clean Ge(111)-(2×2) adatom reconstruction, reaction H2O(g) → OH* + H* (dissociative adsorption; OH goes to the Ge adatom and H to the Ge rest atom) at an adatom and the nearest rest atom (bare Ge and bare Ge), lateral cell area of 1.66 nm² / r2SCAN+rVV10 / TS distance between the O and Ge atoms that become bonded: 1.97 Å / TS distance between the H and Ge atoms that become bonded: 1.75 Å / transition-state interatomic distance of the O–H bond broken in the reaction: 1.34 Å / lower bound on the magnitude of the imaginary frequency at the transition state: 1040 cm^-1